Computed values

We ran rev-vdW-DF2 on Al(N(CH3)2)2(acac)* → Al(N(CH3)2)(acac)* + N(CH3)2* on the Al/Ru-terminated RuAl(110) surface (acac: acetylacetonate) and found that its dTS(Al-N), breaking bond is 2.44 Å, its modulus of the imaginary harmonic frequency of the transition structure on a rigid slab is 184 cm^-1, its net Bader charge of the adsorbate at the transition state is -0.79 e and its E_ZPE(TS) − E_ZPE(IS) is -0.06 eV.

We ran rev-vdW-DF2 on the reaction Al(CH3CH(CH2)CH3)(iPr-amd)* → Al(CH3CH(CH2)CH3)* + iPr-amd* on Al-terminated Ni2Al3(10-11) (iPr-amd: N,N'-diisopropylacetamidinate) and found that its dTS(Al-N), breaking bond is 2.78 Å, its modulus of the imaginary harmonic frequency of the transition structure on a rigid slab is 54 cm^-1, its net Bader charge of the adsorbate at the transition state is -1.31 e and its E_ZPE(TS) − E_ZPE(IS) is 0.02 eV.